First-principles data

PBE run on Sc₃Mn₂Ge₃ (Cmcm) finished: net magnetic moment μ = 0.00 μ_B/atom
r2SCAN run on RbLiZrF₆ (Cmcm) finished: volumetric mass density = 3.55 g/cc, signed distance to the hull of all other phases (positive above) = 69 meV atom⁻¹, cohesive energy E_c = 5.10 eV/atom
r²SCAN+rVV10 run on Cu₃BrCl₂ (P4₂/mmc) finished: ΔH_f = -0.36 eV/atom
r2SCAN run on BaAuSb (P6₃/mmc) finished: net Bader charge of gold = -0.81 e